Computed values

Q: What does DFT-PBEsol give for Pb₂CdSn₃S₆ [C2/m] (-1% uniaxial strain along [100])?
A: The energy relative to the unstrained cell is 0.740 meV/atom and the uniaxial stress, positive in tension is -0.938 GPa.

Task: estimate the GFN1-xTB (tight binding) result for Pb₃SnSe₂Te₂ [P4/mmm] (+1.5% uniaxial strain along [110]).
Answer: energy relative to the unstrained cell 5.679 meV/atom and uniaxial stress, positive in tension 4.348 GPa

Q: What does SevenNet-0 (machine-learned potential) give for MnFe₅CoGe [P2/m] (+2% biaxial strain in the (100) plane)?
A: The energy relative to the unstrained cell is 9.130 meV/atom and the mean in-plane stress, positive in tension is 6.077 GPa.

Q: What does DFT-r2SCAN give for SnCdSSe [P2/m] (-2.4% biaxial strain in the (001) plane)?
A: The energy relative to the unstrained cell is 8.697 meV/atom and the mean in-plane stress, positive in tension is -2.385 GPa.

Q: What does r2SCAN+D3(BJ)+SOC give for Hf₂Ge [I4/mcm] (-1.5% uniaxial strain along [110])?
A: The energy relative to the unstrained cell is 3.120 meV/atom and the uniaxial stress, positive in tension is -3.580 GPa.

Q: What does BEEF-vdW give for CaSn₄Se₅ [R-3m] (+2.4% shear strain between [0001] and [11-20])?
A: The energy relative to the unstrained cell is 1.951 meV/atom and the shear stress is 0.905 GPa.

Q: What does PET-OMat-S (machine-learned potential) give for SrCaNi₈Sn₄ [I422] (+2.4% biaxial strain in the (110) plane, other dimensions held)?
A: The energy relative to the unstrained cell is 13.31 meV/atom and the mean in-plane stress, positive in tension is 4.942 GPa.

Task: estimate the MACE-MPA-0 (machine-learned potential) result for Ta₅VCr₂ [I4/mmm] (+3% biaxial strain in the (110) plane).
Answer: energy relative to the unstrained cell 28.25 meV/atom and mean in-plane stress, positive in tension 8.888 GPa

Task: estimate the MACE-MPA-0 (machine-learned potential) result for Pb₇SnS₆Se₂ [P2/m] (-1.5% biaxial strain in the (100) plane).
Answer: energy relative to the unstrained cell 3.333 meV/atom and mean in-plane stress, positive in tension -1.295 GPa

Task: estimate the PET-MAD-S 1.6 (machine-learned potential) result for aluminum titanate [Pnnm] (+2% biaxial strain in the (010) plane).
Answer: energy relative to the unstrained cell 8.075 meV/atom and mean in-plane stress, positive in tension 5.418 GPa

Q: What does PET-OMat-S (machine-learned potential) give for Ga4N2PAs [Cm] (+3.38% shear strain between [010] and [100])?
A: The energy relative to the unstrained cell is 2.902 meV/atom and the shear stress is 1.616 GPa.

Task: estimate the MACE-MPA-0 (machine-learned potential) result for Ba₄BiO₆ [R-3c] (+2.4% biaxial strain in the (10-10) plane).
Answer: energy relative to the unstrained cell 7.855 meV/atom and mean in-plane stress, positive in tension 2.542 GPa

Q: What does PET-OMat-S+D3(BJ) (machine-learned potential) give for gray arsenic (+2.4% biaxial strain in the (0001) plane, other dimensions held)?
A: The energy relative to the unstrained cell is 12.02 meV/atom and the mean in-plane stress, positive in tension is 3.666 GPa.

Q: What does EAM (force field) give for W3Mo2 [Fmmm] (-1.5% uniaxial strain along [001])?
A: The energy relative to the unstrained cell is 4.193 meV/atom and the uniaxial stress, positive in tension is -5.630 GPa.

Task: estimate the DFT-r2SCAN result for RhSn [Pnma] (+2.4% biaxial strain in the (100) plane, other dimensions held) (remark: doubtful).
Answer: energy relative to the unstrained cell 15.70 meV/atom

Q: What does DFT-r2SCAN give for Sn3Si3N8 [C2] (+1.5% uniaxial strain along [001], other dimensions held)?
A: The energy relative to the unstrained cell is 2.049 meV/atom and the uniaxial stress, positive in tension is 4.016 GPa.